First-principles data

| Formula | Symmetry | Case | Method | Remark | Result |
|---|---|---|---|---|---|
| InSn | P6₃/mmc | - | GGA-PBEsol | - | frequency of the lowest Γ-point optical mode (negative values denote imaginary frequencies) 76.00 cm-1 |
| SrTiSi2O7 | Cmcm | +1.5% uniaxial strain along [001], other dimensions held | r²SCAN | - | elastic strain energy 2.506 meV/atom; longitudinal stress in uniaxial tension (+) or compression (−) 4.259 GPa |
| MgSe₂Zn | P4̄m2 | - | LAK | - | volume per atom 25.2 Å³ per atom |
| AuBrRb₂ | R3̄m | - | r²SCAN | - | directional harmonic mean hole mass ⟨1/mh*⟩⁻¹ 3.308 m_e |
| Pt₂S₂Se₄Zr | P3m1 | shear strain of +4.5% between the [112̄0] and [11̄00] directions | r2SCAN+D3(BJ) | - | frequency of the lowest Γ-point optical mode (negative values denote imaginary frequencies) 22.74 cm-1 |
| ErMoO₆Ra₂ | Fm3̄m | - | r²SCAN | doubtful: the cell isn't fully relaxed | density of states within about 0.2 eV of the Fermi energy 0.757 states/eV per atom; degree of spin polarisation around EF -99.72 %; largest local spin magnetic moment μ_spin 2.826 μB |
| CdO₄PbZn | Imma | - | r2SCAN+rVV10 | - | E_form -1.26 eV atom⁻¹ |
| CoMo₃Rh₂ | P6̄m2 | at 2 gigapascals | r²SCAN | - | volume per atom 14.0 Å³ per atom |